First-principles data

Hf2ZrNbS8 in P3m1, P substituting for S (P_{S}) (site 1 of 8), 1 in 24 by r2SCAN (remark: doubtful: it includes the strain energy of another functional's geometry) => substitution energy 2.87 eV
LaRhGe in C2/m, (001)-oriented surface, 10.4 Å film by r2SCAN => density of states within about 0.2 eV of the Fermi level 0.524 states/eV per atom
RhCu2Al3 in P-3m1, (11-20)-oriented surface, 4.2 Å film by HISS (remark: doubtful: it includes the strain energy of another functional's geometry) => surface energy 1.50 J/m2
MnFeSi2 in Fm-3m, Re substituting for Mn, 1 in 8 by HSE06 => substitution energy -0.66 eV
Sc4TiIr5 in P4/mmm, (110)-oriented surface, 4.4 Å film by r²SCAN+SOC (remark: doubtful: it includes the strain energy of another functional's geometry) => surface energy 1.89 J/m2
La3Pt8Zn in Cm, neutral Pt vacancy (V_{Pt}) (site 3 of 4), 36-atom cell, from the pure elements by PBEsol => formation energy 2.40 eV
Al2S3 in C2/m, (100) surface, 7.4 Å film by rev-vdW-DF2 (remark: doubtful: it includes the strain energy of another functional's geometry) => surface energy 0.34 J/m2
Cs2Sb in Pnma, (010)-oriented surface, 9.5 Å film by PET-MAD-S 1.6+D3(BJ) (machine-learned potential) => surface energy 0.32 J/m2
Ca4S3 in R-3m by r²SCAN+D3(BJ)-ATM => volume 25.6 Å³/atom
NiAuSn4 in P4/mmm, (101)-oriented surface, 11.2 Å film by r2SCAN => mean distance to the nearest neighbour 2.709 Å, distance between the film's outermost nuclei 9.491 Å, shortest distance between two atoms 2.597 Å
B-tantalum pentoxide in C2/c, Ce substituting for Ta (Ce_{Ta}), 1 in 12 by AM05+U (remark: doubtful) => net spin moment of the cell 0.477 μB, largest spin moment on one atom 0.051 μB
TiPdNi4 in F-43m, Fe substituting for Pd, 1 in 4 by MACE-MPA-0 (machine-learned potential) => substitution energy 0.64 eV
Sr2PbO4-type cadmium stannate, neutral O vacancy (V_{O}) (5-fold site), 28-atom cell by HSE06 => theoretical widest gap near the Fermi level 0.666 eV, theoretical gap between filled and empty levels 0.666 eV
SrFeO2Cl in C2/m by M08-SO (remark: not the ground state) => theoretical widest gap near the Fermi level 6.915 eV, theoretical gap between filled and empty levels 6.915 eV, largest spin moment on one atom 4.315 μB
Fe2PtNi in R-3m, (11-20)-oriented surface, 5.2 Å film by PBEsol => density of states within about 0.2 eV of the Fermi level 1.048 states/eV per atom, spin polarisation near the Fermi level -62.22 %, largest spin moment on one atom 2.981 μB
Ru2CoCuAl2 in P4/mmm by PBEsol (remark: without LO-TO splitting) => highest zone-center phonon frequency 385 cm-1
Zr3Rh2AuAl3 in P-62m, neutral Al vacancy (V_{Al}), 27-atom cell by HSEsol+SOC => density of states within about 0.4 eV of the Fermi level 0.328 states/eV per atom
La4Ti3O12 in R-3, Sn substituting for La (Sn_{La}) (6-fold site), 1 in 8 by optPBE-vdW => net spin moment of the cell 1 μB, largest spin moment on one atom 0.308 μB
Ru5Al6 in C2/m, neutral Ru vacancy (site 3 of 3), 33-atom cell by HSE06 => density of states within about 0.4 eV of the Fermi level 0.347 states/eV per atom
Cd3Zn2SeTe4 in Cm by evGW@r²SCAN => theoretical band gap 1.62 eV
Cs2HfBr2Cl3I in Fmm2 by TPSS (remark: doubtful: it includes the strain energy of another functional's geometry) => energy of mixing from Cs2HfBr5I and Cs2HfCl5I in the I4mm structure 0.295 meV/atom
In5As2Sb3 in Cm, (010)-oriented surface, 4.5 Å film by HSE12 => electron affinity 3.43 eV
ZrIrPdAl in F-43m by OFR2 => volume 16.0 Å³/atom
SrPt2Zn4 in P4_2/mnm, (001)-oriented surface, 10.3 Å film by HISS => theoretical band gap 0.00 eV